- In$_{2}$Ga$_{2}$AlAs$_{5}$ (Imm2): BLYP computed E$_{g}$ (direct) 0.205 eV